formula	symmetry	method	elastic stiffness constant C44 [GPa]
Ta₂NbC₃	P6̄	PET-OMat-S (machine-learned potential)	122.4